First-principles data

MoIr2Rh4Ga (P4/mmm); DFT-PBEsol; volume: 14 Å³ per atom
Cd<sub>4</sub>MgS<sub>3</sub>Te<sub>2</sub> (Cm); hybrid DFT (HSE06); volume: 29 Å³ per atom